DFT results

HSE06 hybrid DFT run on C3NbSiW (space group P3m1), +1.6% biaxial strain parallel to (10-10), zero out-of-plane strain finished: calculated band gap = 0.00 eV
AM05 run on Pd6YZn (space group P4/mmm) finished: calculated band gap = 0.00 eV
r2SCANh run on As4GaIn4N (space group I-4) finished: calculated band gap = 0.51 eV
r2SCAN meta-GGA run on TiW (space group Fd-3m) finished: calculated band gap = 0.00 eV
r2SCAN+rVV10 run on ordered Ba1.5Sr0.5N2Br (space group P1) finished: calculated band gap = 0.00 eV
HSE06 hybrid DFT run on 33R-SiC (space group R3m), -1.5% biaxial strain in the (0001) plane finished: calculated band gap = 2.81 eV [experiment: unstrained SiC (33R, R3m): band gap 3.0 eV (4.2 K)]
HSE06 hybrid DFT run on Li4Sb2Sr (space group R-3m), +1.5% [1-100]/[0001] shear strain finished: calculated band gap = 1.12 eV
DFT (PBEsol) run on SSiY2 (space group P4/mmm) finished: calculated band gap = 0.00 eV
DD-r2SCANH run on KCuO (space group I4/mmm), +3% biaxial strain in the (001) plane finished: calculated band gap = 3.93 eV
DFT (PBEsol) run on Ti3MoIr2 (space group Cmmm), +1% biaxial strain in the (001) plane, other dimensions held finished: calculated band gap = 0.00 eV
CAM-B3LYP run on BaCuP (space group P-6m2) finished: calculated band gap = 3.31 eV
r2SCAN meta-GGA run on Al2SiTe (space group I-42d), +2.25% [001]/[100] shear strain finished: calculated band gap = 1.22 eV
HSEsol run on MgNb2Ni3 (space group P4/mmm), -0.8% biaxial strain parallel to (001) finished: calculated band gap = 0.00 eV
mTASK run on Sn2As2Te5 (space group P-3m1), -1% biaxial strain in the (0001) plane finished: calculated band gap = 0.24 eV
HSE06 hybrid DFT run on C3Ta2Ti3V (space group P3m1) finished: calculated band gap = 0.00 eV
HSE06 hybrid DFT run on AgMg4Rh (space group P4/mmm) finished: calculated band gap = 0.00 eV